Computed values

r2SCAN+rVV10 gives monoclinic PuCu₂K₃Cl₉ in C2/m a nearest neighbours (Cu–Cl) of 2.36 Å, a nearest neighbours (Pu–Cl) of 2.64 Å and a nearest neighbours (K–Cl) of 3.16 Å.
DFT (r2SCAN) predicts that tetragonal NiTa₄Si in P4/mcc has a nearest neighbours (Ni–Ni) of 2.45 Å, a nearest neighbours (Si–Si) of 2.45 Å and a nearest neighbours (Ta–Ni) of 2.60 Å.
DFT (r2SCAN) gives orthorhombic MoB₂O₆ in Ibam a nearest neighbours (B–O) of 1.39 Å and a nearest neighbours (Mo–O) of 1.77 Å.
DFT (r2SCAN) predicts that monoclinic Al₂Pd₄Ba₃ in C2/m has a nearest neighbours (Pd–Al) of 2.54 Å and a nearest neighbours (Ba–Pd) of 3.30 Å.
r2SCAN+rVV10 predicts that rhombohedral PaLaCa₂S₆ in R3 has a nearest neighbours (Pa–S) of 2.65 Å, a nearest neighbours (Ca–S) of 2.77 Å and a nearest neighbours (La–S) of 2.82 Å.
DFT (r2SCAN) gives hexagonal SnCdYb in P6̄2m a nearest neighbours (Cd–Sn) of 2.90 Å and a nearest neighbours (Yb–Sn) of 3.22 Å.
DFT (r2SCAN) predicts that monoclinic CePbRb₂O₄ in P2/m has a nearest neighbours (Ce–O) of 2.20 Å, a nearest neighbours (Pb–O) of 2.57 Å and a nearest neighbours (Rb–O) of 2.84 Å.
DFT (r2SCAN) predicts that hexagonal SnAu₂Y in P6₃/mmc has a nearest neighbours (Au–Au) of 2.83 Å, a nearest neighbours (Au–Sn) of 2.85 Å and a nearest neighbours (Y–Au) of 3.03 Å.